DFT results

Au2AsP2 (C2/m), n-type conduction
functional: r2SCAN+SOC
remark: The undoped crystal's own electrons and holes change the coefficient by 10 μV/K or more up to 10¹⁹ per cm³ at 300 K, up to 10²⁰ at 600 K and up to 10²⁰ at 900 K, and the second set's often at heavier doping and lower temperature too. Those values hang on the overlap, and on giving electrons and holes the same relaxation time. r2SCAN can close a real gap. HSE06 gives these bands no gap
thermopower at 900 K for a doping level of 1e+18 cm⁻³: -4 μV K⁻¹
thermopower at 900 K for a doping level of 1e+19 cm⁻³: -11 μV K⁻¹
thermopower at 900 K for a doping level of 1e+20 cm⁻³: -67 μV K⁻¹
thermopower at 900 K for a doping level of 1e+21 cm⁻³: -71 μV K⁻¹

magnesium cyanamide (MgCN2) (R-3m), valence-band holes
functional: r2SCAN+SOC
thermopower at 900 K for a doping level of 1e+18 cm⁻³: 792 μV K⁻¹
thermopower at 900 K for a doping level of 1e+19 cm⁻³: 594 μV K⁻¹
thermopower at 900 K for a doping level of 1e+20 cm⁻³: 397 μV K⁻¹
thermopower at 900 K for a doping level of 1e+21 cm⁻³: 208 μV K⁻¹

Ba3ZnO4 (R-3c), n-type conduction
functional: HSE06+SOC
thermopower at 900 K for a doping level of 1e+18 cm⁻³: -677 μV K⁻¹
thermopower at 900 K for a doping level of 1e+19 cm⁻³: -478 μV K⁻¹
thermopower at 900 K for a doping level of 1e+20 cm⁻³: -282 μV K⁻¹
thermopower at 900 K for a doping level of 1e+21 cm⁻³: -102 μV K⁻¹

Zr2TiPd4Sb4 (I-42m), n-type conduction
functional: r2SCAN+SOC
remark: The undoped crystal's own electrons and holes change the coefficient by 10 μV/K or more up to 10¹⁸ per cm³ at 600 K and up to 10¹⁹ at 900 K, and the second set's often at heavier doping and lower temperature too. Those values hang on the gap, and on giving electrons and holes the same relaxation time. HSE06 gives these bands a gap of 0.79 eV
thermopower at 900 K for a doping level of 1e+18 cm⁻³: -2 μV K⁻¹
thermopower at 900 K for a doping level of 1e+19 cm⁻³: -310 μV K⁻¹
thermopower at 900 K for a doping level of 1e+20 cm⁻³: -352 μV K⁻¹
thermopower at 900 K for a doping level of 1e+21 cm⁻³: -172 μV K⁻¹

magnesium orthotellurate (Mg3TeO6) (R-3), valence-band holes
functional: r2SCAN+SOC
remark: The holes are so heavy that they may hop rather than move in bands, which the calculation assumes
thermopower at 900 K for a doping level of 1e+18 cm⁻³: 849 μV K⁻¹
thermopower at 900 K for a doping level of 1e+19 cm⁻³: 651 μV K⁻¹
thermopower at 900 K for a doping level of 1e+20 cm⁻³: 452 μV K⁻¹
thermopower at 900 K for a doping level of 1e+21 cm⁻³: 253 μV K⁻¹

HfZr2Pd4As4 (Pm), valence-band holes
functional: HSE06+SOC
thermopower at 900 K for a doping level of 1e+18 cm⁻³: 2 μV K⁻¹
thermopower at 900 K for a doping level of 1e+19 cm⁻³: 2 μV K⁻¹
thermopower at 900 K for a doping level of 1e+20 cm⁻³: 8 μV K⁻¹
thermopower at 900 K for a doping level of 1e+21 cm⁻³: 37 μV K⁻¹

LaY15O24 (C2), holes
functional: r2SCAN+SOC
remark: The holes are so heavy that they may hop rather than move in bands, which the calculation assumes
thermopower at 900 K for a doping level of 1e+18 cm⁻³: 838 μV K⁻¹
thermopower at 900 K for a doping level of 1e+19 cm⁻³: 640 μV K⁻¹
thermopower at 900 K for a doping level of 1e+20 cm⁻³: 442 μV K⁻¹
thermopower at 900 K for a doping level of 1e+21 cm⁻³: 245 μV K⁻¹

ringwoodite (magnesium orthosilicate), valence-band holes
functional: HSE06+SOC
thermopower at 900 K for a doping level of 1e+18 cm⁻³: 930 μV K⁻¹
thermopower at 900 K for a doping level of 1e+19 cm⁻³: 732 μV K⁻¹
thermopower at 900 K for a doping level of 1e+20 cm⁻³: 533 μV K⁻¹
thermopower at 900 K for a doping level of 1e+21 cm⁻³: 335 μV K⁻¹